Relaxed structures from a DFT study of CH on S's site in free-standing monolayer GaS

They can include metastable forms and reference structures, such as a clean host or a free molecule. Learned potentials proposed many of the starting structures, and made any amorphous part.

A slab (CGa128HS127, net moment 1 μB), relaxed in r2SCAN+rVV10:
257
Lattice="28.617 0 0 -14.3085 24.783 0 0 0 21" pbc="T T F"
S 3.585 2.062 7.845
S 1.802 5.164 7.844
S -12.513 23.745 7.845
S 12.526 23.738 7.844
S 0.029 2.049 7.912
S 7.159 2.064 7.872
S 10.734 2.065 7.878
S 14.309 2.065 7.88
S 17.883 2.065 7.879
S 21.455 2.062 7.866
S 5.37 5.162 7.872
S 8.945 5.163 7.877
S 12.52 5.163 7.882
S 16.095 5.164 7.881
S 19.669 5.163 7.88
S 23.241 5.169 7.861
S -3.578 8.269 7.866
S 0.005 8.273 7.857
S 3.581 8.264 7.878
S 7.156 8.261 7.879
S 10.732 8.261 7.882
S 14.308 8.262 7.883
S 17.884 8.262 7.882
S 21.46 8.265 7.88
S -5.367 11.361 7.879
S -1.787 11.359 7.879
S 1.793 11.364 7.876
S 5.368 11.36 7.88
S 8.944 11.359 7.883
S 12.52 11.359 7.884
S 16.096 11.359 7.883
S 19.673 11.36 7.881
S -7.154 14.456 7.88
S -3.576 14.456 7.879
S 0.001 14.457 7.879
S 3.579 14.458 7.88
S 7.156 14.456 7.883
S 10.732 14.456 7.883
S 14.309 14.456 7.883
S 17.886 14.456 7.882
S -8.941 17.553 7.878
S -5.363 17.553 7.878
S -1.786 17.553 7.879
S 1.79 17.554 7.88
S 5.366 17.552 7.88
S 8.944 17.551 7.88
S 12.521 17.553 7.879
S 16.098 17.553 7.877
S -10.728 20.649 7.872
S -7.15 20.65 7.872
S 7.152 20.647 7.876
S 10.731 20.647 7.879
S 14.312 20.649 7.872
S -3.574 20.651 7.877
S 0.002 20.651 7.879
S 3.577 20.651 7.879
S -8.939 23.748 7.867
S -5.361 23.748 7.872
S -1.786 23.749 7.878
S 1.79 23.75 7.879
S 5.366 23.749 7.88
S 8.935 23.74 7.857
S 25.027 2.052 7.954
S -1.784 5.181 7.954
Ga 3.574 0.002 8.939
Ga -1.758 3.08 8.874
Ga 5.36 3.088 8.942
Ga 0.066 6.225 8.95
Ga 3.58 6.19 8.945
Ga -1.781 9.293 8.948
Ga 1.795 9.299 8.947
Ga -12.514 21.695 8.942
Ga -8.941 21.687 8.944
Ga -5.365 21.685 8.948
Ga 8.941 21.677 8.948
Ga 12.526 21.686 8.945
Ga -7.155 24.78 8.944
Ga 7.158 24.777 8.948
Ga 10.731 -0.001 8.95
Ga 14.308 -0.001 8.953
Ga 17.884 -0.002 8.953
Ga 1.848 3.118 8.99
Ga 8.941 3.096 8.951
Ga 12.518 3.097 8.955
Ga 16.094 3.098 8.955
Ga 19.668 3.096 8.952
Ga 23.209 3.117 8.952
Ga 7.154 6.193 8.951
Ga 10.729 6.195 8.955
Ga 14.305 6.196 8.957
Ga 17.88 6.198 8.955
Ga 21.453 6.201 8.95
Ga 25.002 6.223 8.952
Ga -5.367 9.3 8.952
Ga 5.369 9.294 8.954
Ga 8.942 9.292 8.956
Ga 12.518 9.294 8.958
Ga 16.094 9.295 8.958
Ga 19.669 9.298 8.955
Ga -7.156 12.394 8.955
Ga -3.576 12.393 8.953
Ga 0.004 12.393 8.952
Ga 3.581 12.393 8.954
Ga 7.156 12.391 8.957
Ga 10.731 12.391 8.959
Ga 14.307 12.393 8.958
Ga 17.884 12.394 8.957
Ga -8.943 15.491 8.955
Ga -5.365 15.49 8.953
Ga -1.787 15.49 8.953
Ga 1.791 15.489 8.954
Ga 5.368 15.488 8.956
Ga 8.944 15.488 8.957
Ga 12.52 15.491 8.957
Ga 16.097 15.492 8.955
Ga -10.731 18.59 8.951
Ga -7.153 18.588 8.95
Ga -3.576 18.587 8.952
Ga 0.001 18.587 8.954
Ga 3.578 18.586 8.954
Ga 7.156 18.582 8.954
Ga 10.733 18.584 8.954
Ga 14.311 18.589 8.951
Ga -1.788 21.684 8.952
Ga 1.789 21.684 8.953
Ga 5.366 21.681 8.952
Ga 10.739 24.712 8.95
Ga 14.32 24.721 8.99
Ga 3.567 0.006 11.381
Ga 7.15 -0.001 11.381
Ga 10.729 -0.001 11.388
Ga 14.308 -0.001 11.391
Ga 17.886 -0.001 11.39
Ga 0.018 0.17 11.417
Ga 1.65 2.997 11.417
Ga 5.331 3.085 11.381
Ga 8.932 3.095 11.388
Ga 12.516 3.096 11.392
Ga 16.095 3.097 11.393
Ga 19.675 3.095 11.391
Ga 23.231 3.118 11.381
Ga 0.059 6.21 11.381
Ga 3.56 6.164 11.385
Ga 7.147 6.189 11.388
Ga 10.726 6.193 11.393
Ga 14.305 6.195 11.394
Ga 17.881 6.197 11.393
Ga 21.456 6.2 11.39
Ga 25.013 6.203 11.381
Ga -5.363 9.294 11.391
Ga -1.781 9.288 11.386
Ga 1.793 9.292 11.387
Ga 5.363 9.286 11.391
Ga 8.94 9.29 11.394
Ga 12.517 9.293 11.396
Ga 16.095 9.295 11.395
Ga 19.671 9.297 11.393
Ga -7.155 12.393 11.393
Ga -3.576 12.392 11.39
Ga 0.004 12.391 11.389
Ga 3.579 12.391 11.392
Ga 7.154 12.389 11.395
Ga 10.731 12.392 11.396
Ga 14.307 12.394 11.396
Ga 17.884 12.395 11.394
Ga -8.944 15.494 11.392
Ga -5.365 15.49 11.391
Ga -1.787 15.489 11.391
Ga 1.79 15.488 11.392
Ga 5.367 15.488 11.394
Ga 8.945 15.491 11.395
Ga 12.52 15.494 11.395
Ga 16.097 15.495 11.393
Ga -10.734 18.598 11.388
Ga -7.155 18.59 11.388
Ga -3.577 18.588 11.39
Ga 0.001 18.587 11.391
Ga 3.579 18.586 11.392
Ga 7.158 18.584 11.392
Ga 10.737 18.593 11.391
Ga 14.311 18.597 11.388
Ga -12.526 21.722 11.381
Ga -8.944 21.689 11.381
Ga -5.367 21.686 11.386
Ga -1.789 21.685 11.39
Ga 1.79 21.684 11.391
Ga 5.368 21.682 11.389
Ga 8.946 21.682 11.388
Ga 12.539 21.716 11.385
Ga 10.748 24.725 11.381
Ga 7.163 24.779 11.386
Ga -1.593 2.985 11.506
C 0.038 2.043 12.058
S 25.069 2.064 12.339
S -1.773 5.139 12.339
S 3.55 2.061 12.451
S 7.141 2.064 12.452
S 10.727 2.064 12.462
S 14.308 2.064 12.466
S 17.888 2.065 12.464
S 21.47 2.063 12.466
S 1.782 5.127 12.456
S 5.359 5.153 12.455
S 8.938 5.16 12.464
S 12.518 5.162 12.467
S 16.096 5.162 12.468
S 19.674 5.162 12.463
S 23.247 5.166 12.472
S 3.572 8.246 12.453
S -3.572 8.256 12.466
S 0.003 8.263 12.468
S 7.151 8.255 12.465
S 10.73 8.259 12.468
S 14.308 8.26 12.469
S 17.886 8.261 12.468
S 21.464 8.262 12.463
S -5.364 11.357 12.464
S -1.787 11.354 12.458
S 1.79 11.357 12.463
S 5.364 11.354 12.466
S 8.942 11.357 12.469
S 12.52 11.359 12.47
S 16.097 11.36 12.469
S 19.674 11.36 12.468
S -7.154 14.458 12.466
S -3.576 14.455 12.465
S 0.001 14.455 12.465
S 3.578 14.456 12.467
S 7.155 14.456 12.468
S 10.733 14.458 12.469
S 14.309 14.459 12.468
S 17.886 14.46 12.467
S -8.944 17.56 12.462
S -5.365 17.555 12.463
S -1.788 17.554 12.465
S 1.79 17.554 12.466
S 5.367 17.554 12.467
S 8.947 17.558 12.467
S 12.524 17.56 12.465
S 16.097 17.56 12.463
S -10.737 20.665 12.452
S -7.155 20.654 12.459
S -3.577 20.652 12.462
S 0.001 20.652 12.465
S 3.579 20.653 12.465
S 7.157 20.652 12.463
S 10.742 20.664 12.453
S 14.314 20.663 12.454
S -1.789 23.75 12.463
S 8.942 23.747 12.469
S -12.53 23.776 12.45
S -8.945 23.751 12.451
S -5.367 23.75 12.459
S 1.791 23.75 12.465
S 5.371 23.752 12.459
S 12.548 23.774 12.456
H -0.011 2.071 13.156

A slab (CGa72HS71, charge -1), relaxed in rev-vdW-DF2:
145
Lattice="21.6599 0 0 -10.83 18.7581 0 0 0 21" pbc="T T F"
S 0 2.085 7.772
S 3.603 2.085 7.798
S 7.217 2.085 7.816
S 10.83 2.085 7.816
S 14.443 2.085 7.815
S 18.057 2.084 7.8
S -1.801 5.205 7.801
S 1.801 5.204 7.802
S 5.41 5.208 7.815
S 9.023 5.21 7.818
S 12.637 5.21 7.818
S 16.251 5.208 7.814
S -3.609 8.334 7.816
S 0 8.337 7.81
S 3.609 8.334 7.817
S 7.218 8.336 7.819
S 10.83 8.337 7.819
S 14.442 8.336 7.818
S -5.415 11.463 7.816
S -1.805 11.463 7.814
S 1.805 11.463 7.814
S 5.415 11.463 7.817
S 9.025 11.465 7.818
S 12.635 11.465 7.818
S -7.222 14.592 7.814
S -3.61 14.589 7.813
S 0 14.589 7.814
S 3.61 14.589 7.813
S 7.222 14.592 7.816
S 10.83 14.596 7.813
S -9.029 17.723 7.801
S -5.415 17.716 7.809
S -1.805 17.716 7.812
S 1.805 17.716 7.812
S 5.415 17.716 7.809
S 9.029 17.722 7.798
Ga -0.002 0.025 8.948
Ga 3.596 0.01 8.9
Ga 7.213 -0.001 8.902
Ga 10.83 -0.001 8.903
Ga 14.447 -0.001 8.902
Ga 18.065 0.008 8.9
Ga -1.784 3.114 8.948
Ga 1.785 3.113 8.949
Ga 5.388 3.114 8.903
Ga 9.018 3.122 8.906
Ga 12.641 3.122 8.906
Ga 16.271 3.114 8.902
Ga -3.587 6.236 8.903
Ga 0 6.236 8.902
Ga 3.587 6.236 8.904
Ga 7.208 6.246 8.907
Ga 10.83 6.249 8.908
Ga 14.452 6.245 8.906
Ga -5.408 9.376 8.907
Ga -1.8 9.373 8.903
Ga 1.8 9.373 8.904
Ga 5.408 9.376 8.908
Ga 9.022 9.381 8.908
Ga 12.638 9.381 8.907
Ga -7.219 12.513 8.906
Ga -3.609 12.506 8.904
Ga 0 12.504 8.904
Ga 3.609 12.506 8.905
Ga 7.219 12.513 8.907
Ga 10.83 12.519 8.905
Ga -5.419 15.639 8.902
Ga -1.806 15.633 8.903
Ga 1.807 15.633 8.903
Ga 5.418 15.639 8.902
Ga -9.028 15.66 8.902
Ga 9.028 15.661 8.902
Ga 3.59 0.013 11.364
Ga 7.21 0 11.361
Ga 10.83 -0.001 11.362
Ga 14.45 0.001 11.361
Ga 18.071 0.01 11.364
Ga -0.002 0.224 11.413
Ga -1.61 3.013 11.413
Ga 1.611 3.013 11.414
Ga 5.365 3.113 11.362
Ga 9.014 3.121 11.365
Ga 12.646 3.121 11.365
Ga 16.294 3.113 11.361
Ga -3.573 6.217 11.363
Ga 0 6.23 11.366
Ga 3.574 6.217 11.363
Ga 7.205 6.244 11.365
Ga 10.83 6.249 11.366
Ga 14.456 6.243 11.364
Ga -5.405 9.372 11.365
Ga -1.8 9.37 11.362
Ga 1.801 9.37 11.363
Ga 5.405 9.372 11.366
Ga 9.021 9.381 11.367
Ga 12.639 9.381 11.366
Ga -7.221 12.518 11.365
Ga -3.61 12.506 11.363
Ga 0 12.503 11.363
Ga 3.609 12.506 11.364
Ga 7.221 12.517 11.365
Ga 10.83 12.524 11.364
Ga -5.421 15.64 11.361
Ga -1.807 15.633 11.362
Ga 1.807 15.633 11.362
Ga 5.42 15.64 11.361
Ga -9.037 15.68 11.361
Ga 9.038 15.681 11.361
C 0 2.084 12.123
S 3.575 2.085 12.447
S 7.205 2.085 12.446
S 14.455 2.085 12.446
S 18.086 2.083 12.444
S -1.787 5.179 12.446
S 1.788 5.179 12.445
S -3.603 8.324 12.447
S 3.603 8.324 12.448
S -7.228 14.602 12.447
S 7.228 14.602 12.446
S 10.83 14.604 12.45
S -9.043 17.747 12.442
S -5.418 17.717 12.449
S 5.418 17.718 12.449
S 9.043 17.746 12.446
S 10.83 2.084 12.452
S 5.403 5.203 12.451
S 9.021 5.209 12.454
S 12.639 5.209 12.453
S 16.257 5.203 12.451
S 0 8.334 12.452
S 7.217 8.334 12.454
S 10.83 8.337 12.455
S 14.444 8.334 12.453
S -5.415 11.464 12.452
S -1.805 11.462 12.452
S 1.805 11.462 12.453
S 5.415 11.464 12.453
S 9.026 11.468 12.453
S 12.634 11.468 12.453
S -3.612 14.591 12.451
S 0 14.59 12.451
S 3.611 14.591 12.452
S -1.806 17.717 12.451
S 1.806 17.717 12.451
H 0 2.083 13.228

A slab (CGa128HS127, charge -1), relaxed in r2SCAN+rVV10:
257
Lattice="28.617 0 0 -14.3085 24.783 0 0 0 21" pbc="T T F"
S 0 2.066 7.796
S 3.571 2.066 7.829
S 7.151 2.066 7.85
S 21.466 2.066 7.85
S 25.046 2.065 7.831
S -1.785 5.158 7.832
S 1.785 5.158 7.834
S 5.361 5.16 7.848
S 23.257 5.16 7.846
S 0 8.262 7.842
S -1.789 11.36 7.85
S 1.789 11.36 7.85
S -10.733 20.655 7.848
S -7.153 20.651 7.849
S 7.153 20.651 7.849
S 14.308 20.658 7.846
S -5.364 23.75 7.848
S 5.364 23.75 7.849
S -12.523 23.756 7.832
S -8.942 23.75 7.841
S 8.942 23.75 7.841
S 12.523 23.755 7.829
S 10.731 2.066 7.853
S 14.309 2.066 7.857
S 17.886 2.066 7.854
S 8.941 5.163 7.855
S 12.519 5.164 7.859
S 16.098 5.164 7.859
S 19.676 5.163 7.855
S -3.576 8.258 7.851
S 3.576 8.258 7.851
S 7.153 8.259 7.856
S 10.731 8.261 7.86
S 14.309 8.261 7.862
S 17.886 8.261 7.86
S 21.464 8.259 7.855
S -5.366 11.358 7.853
S 5.366 11.358 7.853
S 8.943 11.358 7.859
S 12.52 11.359 7.862
S 16.097 11.359 7.862
S 19.674 11.358 7.859
S -7.155 14.456 7.857
S -3.578 14.457 7.852
S 0 14.458 7.851
S 3.578 14.457 7.852
S 7.155 14.456 7.857
S 10.732 14.457 7.859
S 14.308 14.457 7.861
S 17.885 14.457 7.859
S -8.944 17.555 7.855
S -5.366 17.554 7.852
S -1.788 17.555 7.852
S 1.788 17.555 7.852
S 5.366 17.554 7.852
S 8.944 17.555 7.855
S 12.52 17.557 7.855
S 16.096 17.557 7.855
S -3.576 20.652 7.851
S 0 20.652 7.852
S 3.576 20.652 7.851
S 10.733 20.655 7.85
S -1.788 23.751 7.852
S 1.788 23.751 7.852
Ga 3.563 0.01 8.916
Ga 7.144 0 8.92
Ga 10.727 0 8.926
Ga 14.309 -0.001 8.927
Ga 17.89 -0.001 8.925
Ga 21.473 0 8.92
Ga 25.055 0.008 8.916
Ga 5.338 3.087 8.92
Ga 8.931 3.094 8.926
Ga 12.516 3.096 8.93
Ga 16.101 3.096 8.93
Ga 19.685 3.094 8.926
Ga 23.279 3.087 8.92
Ga -3.554 6.178 8.921
Ga 0 6.179 8.918
Ga 3.555 6.178 8.922
Ga 7.139 6.187 8.926
Ga 10.725 6.193 8.931
Ga 14.309 6.193 8.934
Ga 17.892 6.192 8.932
Ga 21.478 6.187 8.925
Ga -5.356 9.286 8.927
Ga -1.783 9.285 8.921
Ga 1.783 9.285 8.922
Ga 5.357 9.286 8.927
Ga 8.937 9.289 8.931
Ga 12.518 9.292 8.935
Ga 16.099 9.292 8.935
Ga 19.68 9.289 8.931
Ga -7.151 12.389 8.93
Ga -3.575 12.388 8.926
Ga 0 12.387 8.924
Ga 3.575 12.388 8.926
Ga 7.151 12.389 8.93
Ga 10.729 12.393 8.934
Ga 14.309 12.394 8.935
Ga 17.888 12.393 8.934
Ga -8.943 15.494 8.93
Ga -5.365 15.49 8.927
Ga -1.788 15.488 8.925
Ga 1.788 15.488 8.925
Ga 5.365 15.49 8.927
Ga 8.943 15.494 8.93
Ga 12.52 15.497 8.932
Ga 16.097 15.497 8.932
Ga -10.733 18.599 8.926
Ga -7.156 18.591 8.925
Ga -3.578 18.588 8.925
Ga 0 18.587 8.926
Ga 3.578 18.588 8.925
Ga 7.156 18.591 8.925
Ga 10.733 18.599 8.927
Ga 14.308 18.605 8.925
Ga -12.524 21.713 8.92
Ga -8.948 21.694 8.92
Ga -5.369 21.687 8.923
Ga -1.79 21.686 8.925
Ga 1.79 21.686 8.925
Ga 5.369 21.687 8.923
Ga 8.948 21.694 8.92
Ga 12.524 21.714 8.92
Ga -0.002 0.025 8.953
Ga -1.767 3.086 8.953
Ga 1.768 3.085 8.954
Ga 3.555 0.015 11.358
Ga 7.141 0.001 11.357
Ga 10.726 -0.001 11.363
Ga 14.309 -0.001 11.364
Ga 17.891 -0.001 11.362
Ga 21.477 0.002 11.357
Ga 25.063 0.012 11.358
Ga -0.002 0.224 11.397
Ga -1.594 2.985 11.397
Ga 1.595 2.985 11.398
Ga 5.313 3.084 11.358
Ga 8.924 3.092 11.363
Ga 12.515 3.095 11.367
Ga 16.102 3.095 11.367
Ga 19.693 3.092 11.363
Ga 23.304 3.084 11.357
Ga -3.539 6.157 11.358
Ga 0 6.17 11.36
Ga 3.539 6.157 11.359
Ga 7.134 6.184 11.363
Ga 10.722 6.191 11.368
Ga 14.309 6.192 11.371
Ga 17.895 6.19 11.369
Ga 21.484 6.184 11.362
Ga -5.352 9.28 11.363
Ga -1.783 9.281 11.359
Ga 1.783 9.28 11.36
Ga 5.352 9.281 11.364
Ga 8.934 9.288 11.368
Ga 12.517 9.292 11.372
Ga 16.1 9.292 11.372
Ga 19.683 9.288 11.368
Ga -7.149 12.389 11.367
Ga -3.574 12.387 11.363
Ga 0 12.386 11.361
Ga 3.574 12.387 11.363
Ga 7.149 12.389 11.367
Ga 10.728 12.393 11.371
Ga 14.309 12.395 11.372
Ga 17.889 12.393 11.371
Ga -8.943 15.496 11.367
Ga -5.365 15.49 11.364
Ga -1.788 15.488 11.363
Ga 1.788 15.488 11.363
Ga 5.365 15.49 11.364
Ga 8.943 15.496 11.367
Ga 12.519 15.5 11.369
Ga 16.098 15.5 11.369
Ga -10.736 18.606 11.363
Ga -7.157 18.593 11.362
Ga -3.578 18.588 11.363
Ga 0 18.587 11.363
Ga 3.578 18.588 11.363
Ga 7.157 18.593 11.363
Ga 10.736 18.606 11.363
Ga 14.308 18.611 11.362
Ga -12.534 21.737 11.357
Ga -8.951 21.696 11.357
Ga -5.371 21.688 11.361
Ga -1.79 21.686 11.363
Ga 1.79 21.686 11.363
Ga 5.371 21.688 11.361
Ga 8.951 21.697 11.357
Ga 12.535 21.738 11.357
C 0 2.065 12.107
S 3.539 2.067 12.422
S 7.136 2.065 12.427
S 10.725 2.064 12.438
S 14.309 2.064 12.439
S 17.892 2.064 12.436
S 21.481 2.066 12.427
S 25.078 2.065 12.42
S -1.77 5.129 12.421
S 1.77 5.129 12.42
S 5.352 5.154 12.431
S 8.934 5.16 12.437
S 12.517 5.161 12.441
S 16.1 5.161 12.441
S 19.683 5.16 12.437
S 23.266 5.155 12.431
S -3.568 8.246 12.428
S 3.568 8.246 12.429
S 0 8.256 12.432
S 7.147 8.255 12.437
S 10.727 8.259 12.442
S 14.309 8.26 12.444
S 17.89 8.259 12.442
S 21.47 8.255 12.437
S -5.361 11.354 12.438
S -1.788 11.356 12.433
S 1.788 11.356 12.434
S 5.361 11.354 12.438
S 8.94 11.357 12.441
S 12.519 11.36 12.444
S 16.098 11.36 12.444
S 19.677 11.357 12.441
S -7.153 14.457 12.439
S -3.576 14.456 12.437
S 0 14.455 12.436
S 3.576 14.456 12.437
S 7.153 14.457 12.439
S 10.731 14.46 12.441
S 14.308 14.461 12.442
S 17.886 14.46 12.441
S -8.945 17.561 12.436
S -5.366 17.556 12.437
S -1.789 17.555 12.436
S 1.789 17.555 12.436
S 5.366 17.556 12.437
S 8.945 17.561 12.436
S 12.522 17.564 12.437
S 16.095 17.564 12.437
S -10.74 20.668 12.428
S -7.157 20.655 12.433
S -3.578 20.653 12.436
S 0 20.653 12.436
S 3.578 20.653 12.435
S 7.157 20.655 12.433
S 10.741 20.668 12.426
S 14.309 20.669 12.43
S -12.54 23.783 12.418
S -8.948 23.753 12.428
S -5.369 23.751 12.433
S -1.79 23.75 12.437
S 1.79 23.75 12.437
S 5.369 23.752 12.433
S 8.947 23.753 12.429
S 12.54 23.783 12.422
H 0 2.064 13.204
